bare Ru(0001), Cl atom (bonded to 3 Ru of the surface) of reacted AlCl3 (split into AlCl2 (on Ru) and Cl (on Ru)), coverage 0.99 per nm²; r2SCAN+rVV10 (remark: other products may be lower); shortest Cl–Ru bond length to the surface 2.46 angstrom; max. Cl-Ru bond length (adsorbate-substrate) 2.48 angstrom; z − z(top heavy atom of the adsorbate-free surface) 1.9 angstrom